{"formula": "Zr8SiC3", "sg": "R-3m", "case": "on the lattice of Ti8SiC3", "xc": "r²SCAN", "calculated E_gap [eV]": 0.00}